DFT results

NaCl-type GaTe, Ge replacing Ga, 1 in 27
functional: r2SCAN+SOC
remark: doubtful: it includes the strain energy of another functional's geometry
ΔE_sub: 0.5 eV

RaSr2F6 [I4/mmm], (100) surface, 6.3 Å film
functional: r2SCAN+rVV10
calculated Eg^dir: 5.834 eV

USbAsO6 [#8], freestanding sheet, 1 layer
functional: r2SCAN+D3(BJ)-ATM
remark: doubtful
VBM depth below vacuum: 6.6 eV

Cu2MoSe4 [I-42m], sheet, 3 layers
functional: r2SCAN+rVV10
EA: 4.4 eV

Sc4Zn3Al [#166], neutral Sc antisite on the Zn site (site 1 of 2), 32-atom cell
functional: DFT-PBEsol
D(E) averaged from about 0.4 eV below to about 0.4 eV above EF: 0.943 states/eV per atom

La3InSn3 [#2]
functional: r2SCAN+SOC
D(E) averaged from about 0.4 eV below to about 0.4 eV above EF: 0.642 states/eV per atom

Ag2SnSTe2 [#8], Se replacing Te, 1 in 12
functional: hybrid DFT (HSE06)
remark: doubtful: it includes the strain energy of another functional's geometry
ΔE_sub: -0.2 eV

thoreaulite (Ta2SnO6)
functional: r2SCAN+D3(BJ)
ΔHf: -2.8 eV/atom

UAu2Sn [R-3m], Ga substituting for Sn, 1 in 8
functional: DFT-PBEsol
a-axis lattice constant: 4.899 angstrom
lattice parameter c: 11.97 angstrom
mean distance between the dopant and its 8 nearest neighbours: 2.904 angstrom
relative variation of the volume per atom: -0.864 %

TaAsO5, slab model of the (100) surface, about 10 Å thick (on the ordered crystal's own axes), with S for the outermost O
functional: hybrid DFT (HSE06)
calculated energy band gap: 2.5 eV

ScPtNiSn [#216]
functional: HSE12
D(E) averaged from about 0.4 eV below to about 0.4 eV above EF: 0.353 states/eV per atom

FrAg3S2 [#164]
functional: r2SCAN+D3(BJ)-ATM
calculated widest DOS gap near the Fermi level EF: 2.346 eV
calculated gap between the highest occupied and lowest unoccupied levels: 2.346 eV

WTiSiGe3 [#5], (100) face, 10.5 Å film
functional: r2SCAN+SOC
electron work function: 4.5 eV

Zr3IrNi2Zn3 [#189]
functional: DFT-PBEsol
incompressibility: 153 GPa

scheelite-type BaMoO4 [#88], Pd replacing Mo, 1 in 4
functional: DFT (r2SCAN)
calculated gap between the highest occupied and lowest unoccupied levels: 1.141 eV

ordered Ge0.875Si0.125 [#6], neutral Si-site vacancy (site 1 of 2), 32-atom cell
functional: DFT (r2SCAN)
calculated gap between the highest occupied and lowest unoccupied levels: 0.000 eV

TiNbMo2Al12 [#139], neutral Mo antisite on the Al site (next to 8 Al, 2 Nb and 2 Ti), 32-atom cell, from the pure elements
functional: DFT (LDA)
remark: doubtful: it includes the strain energy of another functional's geometry
formation enthalpy: 1.6 eV

ZrIrSi, slab model of the (100) surface, about 13 Å thick
functional: DFT-PBEsol
calculated energy band gap: 0.0 eV

Ba3Ge4 [#71], (010) face, 7.5 Å film
functional: hybrid DFT (HSE06)
calculated energy band gap: 0.0 eV

ordered In2.5Al0.5N2As [#156], Sn replacing In (site 1 of 5), 1 in 15
functional: DFT-PBEsol
ΔE_sub: 0.4 eV

Ti3Co4Ge4 [Immm]
functional: MACE-MPA-0 (machine-learned potential)
ΔHf: -0.5 eV/atom

Y4CoPd [#15], (110) face, 12.7 Å film
functional: DFT (r2SCAN)
D(E) averaged from about 0.2 eV below to about 0.2 eV above EF: 1.116 states/eV per atom

RbK2I3 [#71]
functional: hybrid DFT (HSE06)
ΔHf: -1.7 eV/atom

ordered CsK0.5Rb0.5TeSe2 [#8]
functional: PET-OMAD-S (machine-learned potential)
S-wave velocity of the polycrystalline material: 1.511 km/s
Debye temperature ΘD from the average sound velocity: 153.6 K